Calculated properties

Crystal	Case	Theory	Remark	Adsorption energy of the reactant before it reacts (negative values mean binding) [eV]	Reaction energy ΔE, separated reactants → separated products [eV]	Energy change from the separated reactants to the separated products, at the energetically preferred site found [eV]	pre-desorption reaction energy, from separated reactants to adsorbed products [eV]	Desorption energy of the gaseous product [eV]
β-Si<sub>3</sub>N<sub>4</sub>(0001) bearing 6.0 NH<sub>2</sub> groups and 6.0 NH groups per nm²	reaction N-WCl4* + NH3 → N-WCl3(NH2)* + HCl (co-reactant's ligand exchange; following N-H* + WCl5 → N-WCl4* + HCl; the grafted W is bonded to one N of the surface; one surface proton has also moved), 1.50 nm² cell	HSE06-D3(BJ)//r2SCAN+rVV10	not checked against measurements	-0.92	0.76	0.62	0.07	0.69